{"compound": "LaYAl2O6", "space_group": "P4/mmm", "method": "PW91", "ΔEf [eV/atom]": -3.36}
{"compound": "SnSi4C5", "space_group": "I-4m2", "method": "LDA", "remark": "doubtful: it includes the strain energy of another functional's geometry", "ΔEf [eV/atom]": 0.02}
{"compound": "Ti3AuC", "space_group": "Pm-3m", "method": "rSCAN", "ΔEf [eV/atom]": -0.74}
{"compound": "karelianite (vanadium sesquioxide)", "method": "r2SCAN", "remark": "doubtful: it includes the strain energy of another functional's geometry", "ΔEf [eV/atom]": -2.52, "measured": "formation enthalpy = -1210 kJ/mol (298 K)"}
{"compound": "CsS2O6", "space_group": "Fd-3m", "method": "PBE", "ΔEf [eV/atom]": -0.57}
{"compound": "SnMoO5", "space_group": "Pmn21", "method": "PBEsol", "ΔEf [eV/atom]": -1.75}
{"compound": "β-FeB", "space_group": "Pnma", "system": "spins ferromagnetic", "method": "LDA", "ΔEf [eV/atom]": -0.52, "measured": "FeB (orthorhombic, Pnma): formation enthalpy = -72.8 kJ/mol (298 K)"}
{"compound": "Hf4CP3", "space_group": "Pmmm", "method": "MACE-MPA-0 (machine-learned potential)", "ΔEf [eV/atom]": -1.13}
{"compound": "Li2MnF4", "space_group": "P4322", "method": "PBE+U", "ΔEf [eV/atom]": -3.08}
{"compound": "InCuO", "space_group": "Cmme", "method": "SCAN", "remark": "doubtful: it includes the strain energy of another functional's geometry", "ΔEf [eV/atom]": -0.55}
{"compound": "germanium monosulfide", "space_group": "Fm-3m", "method": "rVV10", "ΔEf [eV/atom]": -0.39, "measured": "GeS (Pnma): formation enthalpy = -69 kJ/mol, or -0.358 eV/atom (298 K)"}
{"compound": "In2SeS", "space_group": "Pm", "system": "ordering with Pm symmetry, 50% of pairs unlike", "method": "PET-MAD-S 1.6+D3(BJ) (machine-learned potential)", "ΔEf [eV/atom]": -0.71}
{"compound": "Sr2ZrHfO6", "space_group": "Pmm2", "method": "PBEsol", "ΔEf [eV/atom]": -3.42}
{"compound": "Hg4S3Se", "space_group": "Pm", "method": "PBEsol", "ΔEf [eV/atom]": -0.17}
{"compound": "Ti3Mo3C4Si2", "space_group": "P-3m1", "method": "revPBE", "remark": "doubtful: it includes the strain energy of another functional's geometry", "ΔEf [eV/atom]": -0.54}
{"compound": "Al2NP", "space_group": "P-6m2", "method": "PET-OMat-S (machine-learned potential)", "remark": "doubtful: it includes the strain energy of another functional's geometry", "ΔEf [eV/atom]": 0.13}